First-principles data

NiPt3Ga [Cmcm] / r²SCAN / Ga 4p electron count per atom (filled states): 2.3 / Ga 4p-band center vs. E_F (occupied states): -4.93 eV
Mg2Cu2In [C2/m] / r²SCAN / Cu 3d electron count per atom (filled states): 9.8 / Cu 3d-band center vs. E_F (occupied states): -3.30 eV / In 5s electron count per atom (filled states): 1.5 / In 5s-band center vs. E_F (occupied states): -6.08 eV / In 5p electron count per atom (filled states): 3.4 / In 5p-band center vs. E_F (occupied states): -2.98 eV
Cs2RbK3I6 [C2/m] / r²SCAN+rVV10 / I 5p electron count per atom (filled states): 5.7 / normalized first moment of the occupied I 5p projected density of states about the VBM: -0.48 eV
TbWC2 [Pnma] / r²SCAN / Tb 5d electron count per atom (filled states): 2.1 / W 5d electron count per atom (filled states): 4.5 / C 2p electron count per atom (filled states): 3.2 / C 2p-band center vs. E_F (occupied states): -3.61 eV
La5ZnSe4 [I4/mmm] / r²SCAN+rVV10 / La 5d electron count per atom (filled states): 2.2 / La 5d-band center vs. E_F (occupied states): -2.63 eV / La 4f electron count per atom (filled states): 0.2 / La 4f-band center vs. E_F (occupied states): -2.26 eV / Zn 3d electron count per atom (filled states): 9.9 / Zn 3d-band center vs. E_F (occupied states): -7.24 eV
Y11Pd4Zn9 [Cmmm] / r²SCAN / Y 4d electron count per atom (filled states): 2.4 / Y 4d-band center vs. E_F (occupied states): -1.94 eV / Pd 4d electron count per atom (filled states): 9.3 / Pd 4d-band center vs. E_F (occupied states): -3.67 eV / Zn 3d electron count per atom (filled states): 9.9 / Zn 3d-band center vs. E_F (occupied states): -7.19 eV
AgUO2(AsO4) [P-1] / r²SCAN / As 4s electron count per atom (filled states): 0.5 / normalized first moment of the occupied As 4s projected density of states about the VBM: -9.04 eV / As 4p electron count per atom (filled states): 1.1 / normalized first moment of the occupied As 4p projected density of states about the VBM: -5.51 eV / O 2p electron count per atom (filled states): 4.7 / normalized first moment of the occupied O 2p projected density of states about the VBM: -3.16 eV
Sc5Co2Pt [I4/mcm] / r²SCAN / Sc 3d electron count per atom (filled states): 1.8 / Sc 3d-band center vs. E_F (occupied states): -1.82 eV / Co 3d electron count per atom (filled states): 8.0 / Co 3d-band center vs. E_F (occupied states): -1.88 eV / Pt 5d electron count per atom (filled states): 9.0 / Pt 5d-band center vs. E_F (occupied states): -3.91 eV
Y2PdAu3Ge4 [P-4m2] / r²SCAN / Y 4d electron count per atom (filled states): 2.0 / Y 4d-band center vs. E_F (occupied states): -2.68 eV / Pd 4d electron count per atom (filled states): 9.3 / Pd 4d-band center vs. E_F (occupied states): -3.38 eV / Au 5d electron count per atom (filled states): 9.5 / Au 5d-band center vs. E_F (occupied states): -5.64 eV
Sr3Mg7Ga4 [C2/m] / r²SCAN / Ga 4s electron count per atom (filled states): 1.7 / Ga 4s-band center vs. E_F (occupied states): -6.01 eV / Ga 4p electron count per atom (filled states): 3.7 / Ga 4p-band center vs. E_F (occupied states): -1.59 eV
LaRh5As2 [Immm] / r²SCAN / La 5d electron count per atom (filled states): 2.1 / La 5d-band center vs. E_F (occupied states): -2.70 eV / La 4f electron count per atom (filled states): 0.2 / La 4f-band center vs. E_F (occupied states): -1.61 eV / Rh 4d electron count per atom (filled states): 8.2 / Rh 4d-band center vs. E_F (occupied states): -2.49 eV
ZrTiCSe [P-3m1] / r²SCAN / Se 4p electron count per atom (filled states): 4.6 / Se 4p-band center vs. E_F (occupied states): -4.60 eV
Sr2Cu3Ge5 [Ibam] / r²SCAN / Cu 3d electron count per atom (filled states): 9.7 / Cu 3d-band center vs. E_F (occupied states): -3.43 eV / Ge 4s electron count per atom (filled states): 1.6 / Ge 4s-band center vs. E_F (occupied states): -8.54 eV / Ge 4p electron count per atom (filled states): 3.2 / Ge 4p-band center vs. E_F (occupied states): -3.20 eV
Na3MoF7 [Cm] / r²SCAN+U / Mo 4d electron count per atom (filled states): 3.4 / normalized first moment of the occupied Mo 4d projected density of states about the VBM: -3.62 eV / F 2p electron count per atom (filled states): 5.7 / normalized first moment of the occupied F 2p projected density of states about the VBM: -3.79 eV
Ba6Sr2Pd [Fm-3m] / r²SCAN / Ba 5p electron count per atom (filled states): 6.0 / Ba 5p-band center vs. E_F (occupied states): -14.66 eV / Pd 4d electron count per atom (filled states): 9.7 / Pd 4d-band center vs. E_F (occupied states): -3.20 eV
NbCoNi2 [P4/mmm] / r²SCAN / Nb 4d electron count per atom (filled states): 4.4 / Nb 4d-band center vs. E_F (occupied states): -3.88 eV / Co 3d electron count per atom (filled states): 7.9 / Co 3d-band center vs. E_F (occupied states): -2.28 eV / Ni 3d electron count per atom (filled states): 8.8 / Ni 3d-band center vs. E_F (occupied states): -2.70 eV
CrOF3 [P41] / r²SCAN+U / Cr 3d electron count per atom (filled states): 3.7 / normalized first moment of the occupied Cr 3d projected density of states about the VBM: -3.82 eV / O 2p electron count per atom (filled states): 4.2 / normalized first moment of the occupied O 2p projected density of states about the VBM: -3.28 eV / F 2p electron count per atom (filled states): 5.5 / normalized first moment of the occupied F 2p projected density of states about the VBM: -3.12 eV
Sc4NiRh2Ga [R-3m] / r²SCAN / Ga 4s electron count per atom (filled states): 1.3 / Ga 4s-band center vs. E_F (occupied states): -6.72 eV / Ga 4p electron count per atom (filled states): 2.7 / Ga 4p-band center vs. E_F (occupied states): -2.52 eV
Li6Fe5O12 [C2] / r²SCAN+U / Fe 3d electron count per atom (filled states): 5.6 / normalized first moment of the occupied Fe 3d projected density of states about the VBM: -5.90 eV / O 2p electron count per atom (filled states): 5.1 / normalized first moment of the occupied O 2p projected density of states about the VBM: -2.90 eV
CsCoC4O4 [I-4] / r²SCAN / Cs 5p electron count per atom (filled states): 6.0 / normalized first moment of the occupied Cs 5p projected density of states about the VBM: -7.74 eV / Co 3d electron count per atom (filled states): 7.8 / normalized first moment of the occupied Co 3d projected density of states about the VBM: -1.71 eV / C 2p electron count per atom (filled states): 2.3 / normalized first moment of the occupied C 2p projected density of states about the VBM: -5.34 eV
Mn2GaCr3O8 [R-3m] / r²SCAN+U / Mn 3d electron count per atom (filled states): 5.2 / normalized first moment of the occupied Mn 3d projected density of states about the VBM: -2.21 eV / Ga 4s electron count per atom (filled states): 0.5 / normalized first moment of the occupied Ga 4s projected density of states about the VBM: -6.41 eV / Ga 4p electron count per atom (filled states): 0.7 / normalized first moment of the occupied Ga 4p projected density of states about the VBM: -5.01 eV
GeIrTe [P21/c] / r²SCAN / Ge 4s electron count per atom (filled states): 1.5 / normalized first moment of the occupied Ge 4s projected density of states about the VBM: -8.37 eV / Ge 4p electron count per atom (filled states): 2.6 / normalized first moment of the occupied Ge 4p projected density of states about the VBM: -3.31 eV / Ir 5d electron count per atom (filled states): 8.1 / normalized first moment of the occupied Ir 5d projected density of states about the VBM: -2.92 eV
LaV2Ge2 [I4/mmm] / r²SCAN / La 5d electron count per atom (filled states): 2.2 / La 5d-band center vs. E_F (occupied states): -2.51 eV / La 4f electron count per atom (filled states): 0.2 / La 4f-band center vs. E_F (occupied states): -1.71 eV / V 3d electron count per atom (filled states): 3.9 / V 3d-band center vs. E_F (occupied states): -1.41 eV
Be2PtBr8 [C2/m] / r²SCAN+rVV10 / Pt 5d electron count per atom (filled states): 8.4 / normalized first moment of the occupied Pt 5d projected density of states about the VBM: -3.59 eV / Br 4p electron count per atom (filled states): 5.2 / normalized first moment of the occupied Br 4p projected density of states about the VBM: -2.12 eV
MgHfO3 [Cmcm] / r²SCAN / Hf 5d electron count per atom (filled states): 1.8 / normalized first moment of the occupied Hf 5d projected density of states about the VBM: -3.62 eV / O 2p electron count per atom (filled states): 5.1 / normalized first moment of the occupied O 2p projected density of states about the VBM: -2.51 eV
C16H11F3O [P-1] / r²SCAN+rVV10 / F 2p electron count per atom (filled states): 5.1 / normalized first moment of the occupied F 2p projected density of states about the VBM: -5.95 eV
Sc4HfRu [P4/mmm] / r²SCAN / Sc 3d electron count per atom (filled states): 1.8 / Sc 3d-band center vs. E_F (occupied states): -1.36 eV / Hf 5d electron count per atom (filled states): 3.2 / Hf 5d-band center vs. E_F (occupied states): -1.16 eV / Ru 4d electron count per atom (filled states): 7.5 / Ru 4d-band center vs. E_F (occupied states): -2.27 eV
BaCu2Sb2 [I4/mmm] / r²SCAN / Ba 5p electron count per atom (filled states): 6.0 / Ba 5p-band center vs. E_F (occupied states): -13.71 eV / Cu 3d electron count per atom (filled states): 9.8 / Cu 3d-band center vs. E_F (occupied states): -3.01 eV / Sb 5s electron count per atom (filled states): 1.7 / Sb 5s-band center vs. E_F (occupied states): -9.56 eV
La2Ni5Pt5 [Pmmm] / r²SCAN / Pt 5d electron count per atom (filled states): 9.0 / Pt 5d-band center vs. E_F (occupied states): -3.32 eV
MgTi2Pt4Zn [R-3m] / r²SCAN / Ti 3d electron count per atom (filled states): 2.8 / Ti 3d-band center vs. E_F (occupied states): -2.92 eV / Pt 5d electron count per atom (filled states): 9.1 / Pt 5d-band center vs. E_F (occupied states): -3.92 eV / Zn 3d electron count per atom (filled states): 10 / Zn 3d-band center vs. E_F (occupied states): -7.62 eV
TiMo2Te6 [C2/m] / r²SCAN+rVV10 / Ti 3d electron count per atom (filled states): 2.8 / Ti 3d-band center vs. E_F (occupied states): -2.33 eV / Mo 4d electron count per atom (filled states): 5.4 / Mo 4d-band center vs. E_F (occupied states): -2.58 eV / Te 5s electron count per atom (filled states): 1.8 / Te 5s-band center vs. E_F (occupied states): -11.35 eV
C14H18N2O5Zn [C2/c] / r²SCAN+rVV10 / N 2p electron count per atom (filled states): 3.6 / normalized first moment of the occupied N 2p projected density of states about the VBM: -5.07 eV / H 1s electron count per atom (filled states): 0.7 / normalized first moment of the occupied H 1s projected density of states about the VBM: -6.07 eV / Zn 3d electron count per atom (filled states): 10 / normalized first moment of the occupied Zn 3d projected density of states about the VBM: -4.81 eV